{"formula": "orthorhombic ordered In0.6Ga0.4As0.6Sb0.4(010) slab", "sg": "Imm2", "case": "6.5 Å thick film", "xc": "r2SCAN+D3(BJ)", "remark": "doubtful: it includes the strain energy of another functional's geometry", "surface energy σ [J/m2]": 0.7}
{"formula": "Sc5GeSe2S3", "sg": "C2/m", "xc": "r2SCAN+SOC", "DOS near EF (about ±0.4 eV) [states/eV per atom]": 0.230, "Sc5GeSe5–Sc5GeS5 mixing energy (C2/m endmembers as reference) [meV/atom]": 12.62}
{"formula": "Mg2Zr2Zn", "sg": "I4/mmm", "case": "(001) surface, 10.3 Å film", "xc": "r2SCAN", "work function Φ [eV]": 2.9}
{"formula": "trigonal W2TiSiC4", "sg": "P3m1", "xc": "HSE06", "DOS near EF (about ±0.2 eV) [states/eV per atom]": 0.375}
{"formula": "cabriite (Pd2CuSn)", "xc": "r2SCAN+rVV10", "DOS near EF (about ±0.4 eV) [states/eV per atom]": 0.439}
{"formula": "NaSbSeS", "sg": "P2/m", "xc": "optB88-vdW", "median optical transition energy [eV]": 3.217}
{"formula": "monoclinic lead indium oxide PbIn2O4", "sg": "C2/m", "xc": "MACE-MPA-0 (machine-learned potential)", "atomic volume [Å^3/atom]": 17}
{"formula": "Cs3Au2Br", "sg": "P4/mmm", "case": "(110) surface, 8.9 Å film", "xc": "MS1", "E_vac − E_VBM [eV]": 4.2}
{"formula": "tetragonal niobium zinc silicide Nb4ZnSi", "sg": "P4/mcc", "case": "In-for-Si substitution, 1 in every 4 substituted", "xc": "rMS-RPBEl", "DOS near EF (about ±0.4 eV) [states/eV per atom]": 0.701}
{"formula": "tetragonal Cs2RbNbOF5", "sg": "I4mm", "case": "Ta-for-Nb substitution, 1 in every 4 substituted", "xc": "PBEsol", "remark": "doubtful: a missing or small moment may come from starting with too little spin, or none", "DOS near EF (about ±0.4 eV) [states/eV per atom]": 0.303}
{"formula": "Ti5ZnGa2", "sg": "I4/mmm", "case": "(100) surface, 9.9 Å film", "xc": "HSE06", "work function Φ [eV]": 4.0}
{"formula": "orthorhombic CoPd2Ni5 intermetallic", "sg": "Immm", "case": "(001) slab, 7.5 Å thick film", "xc": "r2SCAN", "work function Φ [eV]": 4.5}
{"formula": "CaGaAl2", "sg": "Pnma", "xc": "PBEsol", "softest optical mode frequency at q = 0 (negative if unstable) [cm-1]": 66.76}
{"formula": "Mn16Al15As", "sg": "Fm-3m", "xc": "HISS", "DOS near EF (about ±0.4 eV) [states/eV per atom]": 0.306, "spin polarisation in the vicinity of the Fermi level [%]": -55.80, "highest spin moment of any atom [μ_B]": 3.938}
{"formula": "rhombohedral BTO", "case": "Cd-for-Ti substitution, 1 in every 7 substituted", "experiment": "undoped BaTiO3 (tetragonal, P4mm): band gap = 3.3 eV", "xc": "HSE06", "calculated largest Eg near the Fermi energy [eV]": 3.574, "calculated gap between the highest occupied and lowest unoccupied levels [eV]": 0.000, "net μ_spin per cell [μ_B]": 2, "highest spin moment of any atom [μ_B]": 0.221}
{"formula": "cubic CrAl12 intermetallic", "sg": "Im-3", "case": "(001) slab, 3.7 Å thick film", "xc": "LDA", "work function Φ [eV]": 4.0}
{"formula": "trigonal yttrium palladium phosphide Y2Pd6P3", "sg": "P31m", "case": "neutral P self-interstitial, 33-site supercell, all Δμ = 0 relative to the elemental phases", "xc": "r2SCAN", "ΔEf [eV]": 0.0}
{"formula": "Nb2MoCrN4", "sg": "C2/m", "case": "neutral Cr-on-Nb antisite, 32-atom cell", "xc": "PBEsol", "DOS near EF (about ±0.4 eV) [states/eV per atom]": 0.357, "spin polarisation in the vicinity of the Fermi level [%]": 1.33, "net μ_spin per cell [μ_B]": 0.137, "highest spin moment of any atom [μ_B]": 1.883}
{"formula": "hexagonal barium ruthenate (BaRuO3)", "sg": "P63mc", "xc": "r2SCAN", "cell parameter a [Å]": 5.753, "cell parameter along the c axis [Å]": 5.075, "crystallographic density Dx [g cm⁻³]": 6.538, "mean NN distance [Å]": 2.162, "average distance from Ba to its 9 nearest neighbors [Å]": 2.877}
{"formula": "monoclinic Sc3Zr2Co2 intermetallic", "sg": "C2/m", "case": "(001) slab, 7.4 Å thick film", "xc": "BEEF-vdW", "work function Φ [eV]": 2.9}
{"formula": "tetragonal AgAl intermetallic", "sg": "P4/mmm", "case": "(100) slab, 12.8 Å thick film", "xc": "r2SCAN", "DOS near EF (about ±0.2 eV) [states/eV per atom]": 0.304}
{"formula": "rhombohedral LaIr2PdAl4 intermetallic", "sg": "R-3m", "xc": "PBEsol", "C33 [GPa]": 153.8, "C44 [GPa]": 62.86, "νH": 0.270, "vL (polycrystal) [km/s]": 4.835, "transverse elastic wave velocity in the polycrystal [km/s]": 2.713, "Debye temperature (elastic) [K]": 347.6}
{"formula": "fluorite-type PtSn2", "sg": "Fm-3m", "case": "Pd substituting for Sn, 1 in 16", "xc": "r2SCAN", "remark": "doubtful", "ΔE_sub [eV]": 0.0}
{"formula": "Zr2S3Se", "case": "sheet", "xc": "HSE06", "E_vac − E_VBM [eV]": 6.8}